Calculated properties

| compound | space group | system | functional | specific surface energy [J/m^2] |
|---|---|---|---|---|
| Nb3S4 | Pnnm | (411) surface | r2SCAN+rVV10 | 1.50 |